DFT results

Bi$_{4}$PO$_{4}$I (space group C2/m, No. 12), +1.5% biaxial strain in the (001) plane, other dimensions held by SevenNet-l3i5 (machine-learned potential) → ΔE vs. the undeformed cell 3.532 meV/atom, average in-plane normal stress (+ tensile, − compressive) 1.771 GPa
RuPtNi$_{2}$Ge$_{4}$ (space group Pm, No. 6), +2.4% biaxial strain in the (001) plane, other dimensions held by MACE-MPA-0 (machine-learned potential) → ΔE vs. the undeformed cell 15.94 meV/atom, average in-plane normal stress (+ tensile, − compressive) 6.654 GPa
V6SnGe (space group Pm-3), -3% biaxial strain in the (001) plane by SevenNet-0 (machine-learned potential) → ΔE vs. the undeformed cell 18.78 meV/atom, average in-plane normal stress (+ tensile, − compressive) -7.878 GPa
orthorhombic La$_{2}$Ti$_{2}$O$_{7}$ (space group Cmc2$_{1}$, No. 36), +3.6% shear strain between [010] and [100] by r2SCAN → ΔE vs. the undeformed cell 3.897 meV/atom, shear stress component 2.729 GPa